Computed values

According to DD-RSH-CAM, an interstitial nickel atom (Ni(i)) in monoclinic HfO2 (remark: a lower state may be missing; less sure for a partly filled d or f shell; the carriers may be the host's own; a charge may not be stable; this method missed its lab check) has a transition level above valence band (+4/+2) of 0.82 eV and a transition level below conduction band (+4/+2) of 5.96 eV. According to r2SCAN-D4//ωB97X-D3(BJ), the gas-phase dissociative ionization e⁻ + YCl2(NHMe) → YCl2 + NHMe⁺ (rearranged) + 2 e⁻ (remark: not checked against measurements) has a thermochemical threshold energy at 0 K of 10.03 eV. At the RPBE on rescaled r2SCAN geometries level, a free-standing 1.27 nm diameter [110] nanowire of Mo (Im-3m) (36 atoms per repeat, 300 K, current along the wire) (remark: not checked against measurements; the k-mesh may miscount a channel) shows a ballistic conductance of 12.8 G₀, a ballistic conductance per cross-sectional area of 0.774 ×10¹⁵ S/m², a ratio to the bulk's ballistic conductance per area of 0.663 and a ratio to the bulk's conductivity (at the same constant relaxation time) of 0.233. According to r2SCAN+rVV10, rock-salt GaN co-doped with 4.17 at.% Ca and 4.17 at.% Ti (cation basis) (stress-free, one quasi-random Ga44Ca2Ti2N48 cell) (remark: the same calculation in HSE06 missed its lab check) has a calculated band gap (counting any defect levels) of 1.23 eV. At the HSE06 on r2SCAN geometries level, a Ga atom (neighbours O at 1.83, 1.85 and 1.86 Å; H at 1.60 Å; nearest metal Ga at 3.10 Å; 1.6 Å from the defect) at an O vacancy holding one H (charge +1; as H on metal; the missing O was bonded to 2 In and 1 Ga; nearest metals Ga at 1.8 Å, In at 2.2 Å, In at 2.4 Å, Ga at 3.4 Å and Zn at 3.5 Å) in non-crystalline In–Ga–Zn oxide with [In]:[Ga]:[Zn] = 3:1:2 (remark: such values missed their lab check; a learned potential made the glass) shows a quadrupole coupling C_Q of ⁷¹Ga of 7.7 MHz and a field-gradient asymmetry η of 0.47. According to RPBE + dilute-defect thermodynamics, antisite–interstitial pair (Si_Ni + Ni_i) in Ni2Si (Pnma) (lowest such form found) (remark: not checked against measurements) has an effective (Arrhenius) formation energy at 300 °C (stoichiometric crystal) of 3.83 eV, an effective (Arrhenius) formation energy at 300 °C (0.2 at.% excess Ni) of 4.37 eV and an effective (Arrhenius) formation energy at 300 °C (0.2 at.% excess Si) of 2.24 eV. At the r²SCAN level, an O atom (bonded to 2 In and 2 Zn; 3.55 Å from the defect) at an O vacancy holding one H (charge +1; as H on metal; the missing O was bonded to 3 In and 1 Ga; nearest metals Ga at 1.8 Å, In at 2.4 Å, In at 2.5 Å, In at 2.5 Å and Ga at 3.6 Å) in non-crystalline In–Ga–Zn oxide with [In]:[Ga]:[Zn] = 2:1:2 (remark: not checked against measurements; a learned potential made the glass; without the cell's charged background, about 0.2 eV higher per unit of positive charge; with the core hole its sign may differ) shows an initial-state O 1s binding-energy shift (relative to its element's mean in the defect-free film) of 0.29 eV and an initial-state O 1s binding-energy shift (relative to the same atom without the defect) of 0.16 eV. At the HSE level, a Si vacancy near the SiO2/4H-SiC interface, with SiO2 on both polar faces (6.4 Å into the 4H-SiC from interface 2, the C face, (000-1), of 4H-SiC against SiO2, at a site bonded to 4 C) (remark: one site in one model; the defect moves or rebonds away from this site; a broken-symmetry spin state) shows a net spin moment (charge state 0) of 0.00 μB, a shortest distance across the vacancy, C-C (charge state 0) of 1.55 Å and a largest Hirshfeld spin of one atom, on C (charge state 0) of 0.46 μB. According to CCSD(T)//ωB97X-D3(BJ), gaseous NbS (name: niobium monosulfide) (remark: not checked against measurements) has a vertical ionization energy of 7.29 eV, an adiabatic ionization energy of 7.30 eV and a vertical electron affinity of 1.30 eV. At the CCSD(T)//ωB97X-D3(BJ) level, the gas-phase ion-pair formation e⁻ + CClI2 → CClI⁺ + I⁻ + e⁻ (remark: not checked against measurements) shows a thermochemical threshold energy at 0 K of 7.36 eV. According to r2SCAN+rVV10, a free-standing (001) film of 6 cation layers cut from polar orthorhombic (Pca21) ZrO2 (polar axis c, with 2 × (OH⁻ added on the positive face and H⁺ added on the negative face) per 27 Å² cell, faces named by its polarization as cut) (remark: not checked against measurements; the film left that phase as it relaxed, and what it became depends on the search) has a spacing between cation layers 1 and 2 (counted from the polarization's positive face) of 2.638 Å, a spacing between cation layers 2 and 3 (counted from the polarization's positive face) of 2.623 Å, a spacing between cation layers 3 and 4 (counted from the polarization's positive face) of 2.626 Å, a spacing between cation layers 4 and 5 (counted from the polarization's positive face) of 2.624 Å and a spacing between cation layers 5 and 6 (counted from the polarization's positive face) of 2.638 Å. At the r²SCAN level, the C-O pair, with C interstitial and O substituting off-center for Ir, in Ir (Fm-3m) (108-site supercell, 2.68 Å apart, sharing no host neighbours, C beside 5 Ir, O beside 3 Ir) (remark: not checked against measurements; may include binding to the vacancy beside O; the interaction reaches far, so further shells and periodic images may matter) shows a binding energy (positive if they attract) of 1.140 eV.